[DFT-PBEsol] orthorhombic TaAlB [Cmcm]: volume = 12 Å³ per atom
[MACE-MPA-0 (machine-learned potential)] cubic PtGe2 (platinum digermanide) [Fm-3m] (remark: without LO-TO splitting): highest zone-center phonon = 161 cm⁻¹
[PBE0] monoclinic ordered Sr2Zn0.5Cd0.5Bi2 [Cm], +3.6% biaxial strain parallel to (001), zero out-of-plane strain (remark: doubtful): calculated band gap = 0.7 eV
[PET-MAD-S 1.6 (machine-learned potential)] hexagonal Ca2AuCuP2 [P-6m2]: volume = 20 Å³ per atom
[hybrid DFT (HSE06)] O3-lithium chromium oxide: calculated band gap = 4.1 eV
[DFT (r2SCAN)] tetragonal IrRhPt10 [I4/mmm] (remark: without LO-TO splitting): highest zone-center phonon = 203 cm⁻¹
[DFT (LDA)] tetragonal AlBSb2 [P-4m2]: volume = 23 Å³ per atom
[DFT (r2SCAN)] monoclinic AgMgBi [C2/m]: calculated band gap = 0.0 eV